Computed values

Task: estimate the DFT (r2SCAN) result for a Ga atom (with a share of the trapped electrons; neighbours O at 1.86, 1.88 and 1.90 Å; nearest metal In at 2.64 Å; 2.19 Å from the defect) at an O vacancy holding one H (charge -1; as H on metal; the missing O was bonded to 2 Ga and 1 Zn; nearest metals Ga at 2.0 Å, Ga at 2.2 Å, In at 2.6 Å, Zn at 2.6 Å and Ga at 3.3 Å) in low-density amorphous InGaZnO4 (5.24 g/cm³) (remark: not checked against measurements; a learned potential made the glass; it may ionize in a larger cell; metals trap two of the electrons, and in HSE06 such forms are almost never as stable as charge +1; without the cell's charged background, about 0.2 eV higher per unit of positive charge; with the core hole its sign may differ).
Answer: initial-state Ga 1s binding-energy shift (relative to its element's mean in the defect-free film) 0.19 eV and initial-state Ga 1s binding-energy shift (relative to the same atom without the defect) -0.03 eV

Task: estimate the DFT (r2SCAN) result for a Ga atom (with a share of the trapped electrons; neighbours O at 1.88, 1.98 and 2.04 Å; nearest metal Ga at 2.63 Å; 1.52 Å from the defect) at an O vacancy (charge 0; the missing O was bonded to 3 Ga; nearest metals Ga at 1.5 Å, Ga at 1.6 Å, Ga at 2.5 Å, Ga at 3.3 Å and Ga at 3.3 Å) in a-Ga2O3 (remark: not checked against measurements; a learned potential made the glass; with the core hole its sign may differ).
Answer: initial-state Ga 1s binding-energy shift (relative to its element's mean in the defect-free film) 0.01 eV and initial-state Ga 1s binding-energy shift (relative to the same atom without the defect) -0.02 eV

Q: What does DFT (r2SCAN) give for a Ga atom (bonded to 4 O; to 5 O without the defect; 2.31 Å from the defect) at an O vacancy holding two H (charge 0; as two H on metals; the missing O was bonded to 4 Ga; nearest metals Ga at 1.6 Å, Ga at 2.1 Å, Ga at 2.3 Å, Ga at 2.3 Å and Ga at 3.2 Å) in amorphous In-Ga-O with In:Ga = 1:2 (remark: not checked against measurements; a learned potential made the glass; with the core hole its sign may differ)?
A: The initial-state Ga 1s binding-energy shift (relative to its element's mean in the defect-free film) is -0.06 eV and the initial-state Ga 1s binding-energy shift (relative to the same atom without the defect) is 0.23 eV.

Q: What does DFT (r2SCAN) give for a Ga atom (bonded to 4 O; 3.77 Å from the defect) at an O vacancy holding one H (charge -1; as H on metal; the missing O was bonded to 1 Ga and 2 Zn; nearest metals Ga at 1.5 Å, Zn at 1.7 Å, Zn at 1.8 Å, Zn at 2.7 Å and Ga at 3.3 Å) in In-Ga-Zn oxide (amorphous, 1:3:6 metal atomic ratio) (remark: not checked against measurements; a learned potential made the glass; metals trap two of the electrons, and in HSE06 such forms are almost never as stable as charge +1; without the cell's charged background, about 0.2 eV higher per unit of positive charge; with the core hole its sign may differ)?
A: The initial-state Ga 1s binding-energy shift (relative to its element's mean in the defect-free film) is -0.19 eV and the initial-state Ga 1s binding-energy shift (relative to the same atom without the defect) is -0.24 eV.

Task: estimate the DFT (r2SCAN) result for a Ga atom (bonded to 4 O; 2.80 Å from the defect) at interstitial H (charge +1; as a hydroxyl; nearest metals In at 2.6 Å, Ga at 2.8 Å, In at 2.8 Å, Ga at 3.0 Å and Ga at 3.0 Å) in amorphous In-Ga-O with In:Ga = 1:1 (remark: not checked against measurements; a learned potential made the glass; without the cell's charged background, about 0.2 eV higher per unit of positive charge; with the core hole its sign may differ).
Answer: initial-state Ga 1s binding-energy shift (relative to its element's mean in the defect-free film) -0.04 eV and initial-state Ga 1s binding-energy shift (relative to the same atom without the defect) 0.23 eV

Q: What does DFT (r2SCAN) give for a Ga atom (bonded to 4 O; 2.39 Å from the defect) at interstitial H (charge -1; as a hydroxyl; nearest metals Ga at 2.3 Å, Ga at 2.4 Å, Zn at 2.6 Å, Zn at 2.6 Å and Zn at 2.6 Å) in amorphous In-Ga-Zn oxide (In:Ga:Zn = 2:1:1) (remark: not checked against measurements; a learned potential made the glass; it may ionize in a larger cell; metals trap two of the electrons, and in HSE06 such forms are almost never as stable as charge +1; without the cell's charged background, about 0.2 eV higher per unit of positive charge; with the core hole its sign may differ)?
A: The initial-state Ga 1s binding-energy shift (relative to its element's mean in the defect-free film) is 0.20 eV and the initial-state Ga 1s binding-energy shift (relative to the same atom without the defect) is 0.36 eV.

Task: estimate the DFT (r2SCAN) result for a Ga atom (bonded to 4 O; 3.70 Å from the defect) at interstitial H (charge -1; as H on metal; nearest metals In at 1.8 Å, In at 2.1 Å, In at 2.9 Å, In at 2.9 Å and In at 3.2 Å) in In-Ga-Zn oxide (amorphous, 10:1:1 metal atomic ratio) (remark: not checked against measurements; a learned potential made the glass; usually not the lowest form at this charge; without the cell's charged background, about 0.2 eV higher per unit of positive charge; with the core hole its sign may differ).
Answer: initial-state Ga 1s binding-energy shift (relative to its element's mean in the defect-free film) 0.22 eV and initial-state Ga 1s binding-energy shift (relative to the same atom without the defect) 0.17 eV

Q: What does DFT (r2SCAN) give for a Ga atom (bonded to 4 O; to 5 O without the defect; 2.38 Å from the defect) at an O vacancy holding two H (charge +2; as one H on metal and a hydroxyl; the missing O was bonded to 1 In, 2 Ga and 1 Zn; nearest metals Zn at 1.8 Å, In at 2.0 Å, Ga at 2.4 Å, Ga at 2.8 Å and Ga at 3.2 Å) in amorphous In-Ga-Zn oxide (In:Ga:Zn = 1:2:1) (remark: not checked against measurements; a learned potential made the glass; includes a lasting rearrangement of the glass; without the cell's charged background, about 0.2 eV higher per unit of positive charge; with the core hole its sign may differ)?
A: The initial-state Ga 1s binding-energy shift (relative to its element's mean in the defect-free film) is 0.12 eV and the initial-state Ga 1s binding-energy shift (relative to the same atom without the defect) is 0.20 eV.

Task: estimate the DFT (r2SCAN) result for a Ga atom (neighbours O at 1.83, 1.85 and 1.87 Å; H at 1.61 Å; nearest metal Zn at 2.87 Å; 1.61 Å from the defect) at an O vacancy holding two H (charge 0; as two H on metals; the missing O was bonded to 2 Ga and 1 Zn; nearest metals Zn at 1.9 Å, Ga at 1.9 Å, Ga at 2.1 Å, Ga at 3.0 Å and Ga at 3.1 Å) in amorphous In-Ga-Zn oxide (In:Ga:Zn = 1:1:4) (remark: not checked against measurements; a learned potential made the glass; includes a lasting rearrangement of the glass; with the core hole its sign may differ).
Answer: initial-state Ga 1s binding-energy shift (relative to its element's mean in the defect-free film) 0.27 eV and initial-state Ga 1s binding-energy shift (relative to the same atom without the defect) 0.43 eV

Task: estimate the DFT (r2SCAN) result for a Ga atom (bonded to 4 O; 2.30 Å from the defect) at an O vacancy holding two H (charge +2; as one H on metal and a hydroxyl; the missing O was bonded to 2 In and 2 Zn; nearest metals Zn at 1.8 Å, In at 2.1 Å, In at 2.4 Å, Zn at 3.0 Å and Ga at 3.4 Å) in In-Ga-Zn oxide (amorphous, 1:1:2 metal atomic ratio) (remark: not checked against measurements; a learned potential made the glass; without the cell's charged background, about 0.2 eV higher per unit of positive charge; with the core hole its sign may differ).
Answer: initial-state Ga 1s binding-energy shift (relative to its element's mean in the defect-free film) -0.09 eV and initial-state Ga 1s binding-energy shift (relative to the same atom without the defect) 0.37 eV

Task: estimate the DFT (r2SCAN) result for a Ga atom (neighbours O at 1.83, 1.83, 1.88 and 1.90 Å; nearest metal In at 3.01 Å) in In-Ga-Zn oxide (amorphous, 3:1:2 metal atomic ratio) (defect-free, quenched sample 7) (remark: not checked against measurements; a learned potential made the glass).
Answer: initial-state Ga 1s binding-energy shift (relative to its element's mean in the defect-free film) 0.01 eV

Q: What does DFT (r2SCAN) give for a Ga atom (with a share of the trapped electrons; neighbours O at 1.83, 1.87 and 1.96 Å; nearest metal Ga at 2.48 Å; 2.41 Å from the defect) at an O vacancy holding one H (charge -1; as H on metal; the missing O was bonded to 2 Ga and 1 Zn; nearest metals Ga at 1.9 Å, Zn at 1.9 Å, Ga at 2.4 Å, Zn at 3.2 Å and Ga at 3.3 Å) in amorphous Ga-Zn oxide (Ga:Zn = 1:1) (remark: not checked against measurements; a learned potential made the glass; metals trap two of the electrons, and in HSE06 such forms are almost never as stable as charge +1; without the cell's charged background, about 0.2 eV higher per unit of positive charge; with the core hole its sign may differ)?
A: The initial-state Ga 1s binding-energy shift (relative to its element's mean in the defect-free film) is -0.29 eV and the initial-state Ga 1s binding-energy shift (relative to the same atom without the defect) is -0.22 eV.

Q: What does DFT (r2SCAN) give for a Ga atom (bonded to 5 O; 3.41 Å from the defect) at an O vacancy holding one H (charge -1; as H on metal; the missing O was bonded to 3 Ga; nearest metals Ga at 1.6 Å, In at 1.8 Å, Ga at 2.1 Å, Ga at 3.1 Å and Ga at 3.4 Å) in amorphous In-Ga-O with In:Ga = 1:5 (remark: not checked against measurements; a learned potential made the glass; metals trap two of the electrons, and in HSE06 such forms are almost never as stable as charge +1; without the cell's charged background, about 0.2 eV higher per unit of positive charge; with the core hole its sign may differ)?
A: The initial-state Ga 1s binding-energy shift (relative to its element's mean in the defect-free film) is 0.17 eV and the initial-state Ga 1s binding-energy shift (relative to the same atom without the defect) is -0.18 eV.

Task: estimate the DFT (r2SCAN) result for a Ga atom (neighbours O at 1.84, 1.85, 1.85 and 1.90 Å; nearest metal Zn at 2.99 Å) in In-Ga-Zn oxide (amorphous, 5:1:3 metal atomic ratio) (defect-free, quenched sample 4) (remark: not checked against measurements; a learned potential made the glass).
Answer: initial-state Ga 1s binding-energy shift (relative to its element's mean in the defect-free film) -0.12 eV

Q: What does DFT (r2SCAN) give for a Ga atom (bonded to 5 O; 3.49 Å from the defect) at an O vacancy holding one H (charge +1; as H on metal; the missing O was bonded to 1 Ga and 3 Zn; nearest metals Ga at 1.7 Å, Zn at 2.1 Å, Zn at 2.1 Å, Zn at 2.3 Å and Ga at 3.0 Å) in In-Ga-Zn oxide (amorphous, 1:3:2 metal atomic ratio) (remark: not checked against measurements; a learned potential made the glass; without the cell's charged background, about 0.2 eV higher per unit of positive charge; with the core hole its sign may differ)?
A: The initial-state Ga 1s binding-energy shift (relative to its element's mean in the defect-free film) is 0.07 eV and the initial-state Ga 1s binding-energy shift (relative to the same atom without the defect) is 0.04 eV.

Task: estimate the DFT (r2SCAN) result for a Ga atom (bonded to 4 O; 1.77 Å from the defect) at an O vacancy (charge +2; the missing O was bonded to 2 In and 1 Ga; nearest metals Ga at 1.8 Å, In at 2.5 Å, In at 2.6 Å, In at 2.9 Å and In at 3.4 Å) in amorphous In-Ga-O with In:Ga = 2:1 (remark: not checked against measurements; a learned potential made the glass; includes a lasting rearrangement of the glass; without the cell's charged background, about 0.2 eV higher per unit of positive charge; with the core hole its sign may differ).
Answer: initial-state Ga 1s binding-energy shift (relative to its element's mean in the defect-free film) 0.43 eV and initial-state Ga 1s binding-energy shift (relative to the same atom without the defect) 0.35 eV